Calculated properties

The band of the bend of OH bonded to Hf and Si (one mode per cell) at the reacting site after the step O-H* + HfCp(NMe2)3 → O-Hf(NMe2)3* + CpH on α-cristobalite SiO<sub>2</sub>(101) surface with 4.9 single silanol groups per nm² (simulation cell of 1.6 nm²) was studied in rev-vdW-DF2 (remark: not checked against measurements; the product may have lower forms), where its integrated IR absorption intensity per cell, polarised along the surface normal equals 49 km/mol.